Simulation summary

Task: estimate the r2SCAN result for Sr<sub>2</sub>Cu<sub>4</sub>AuAs<sub>3</sub> (P-4m2, No. 115).
Answer: PDOS(E<sub>F</sub>) of strontium 4d orbitals per eV per atom of Sr 0.16, PDOS(E<sub>F</sub>) of copper 3d orbitals per eV per atom of Cu 0.14, PDOS(E<sub>F</sub>) of gold 5d orbitals per eV per atom of Au 0.072, PDOS(E<sub>F</sub>) of arsenic 4s orbitals per eV per atom of As 0.015 and PDOS(E<sub>F</sub>) of arsenic 4p orbitals per eV per atom of As 0.42

Task: estimate the r2SCAN+rVV10 result for TiTaTe<sub>4</sub> (P-3m1, No. 164).
Answer: first-neighbor distance r(Ti–Te) 2.76 Å and first-neighbor distance r(Ta–Te) 2.80 Å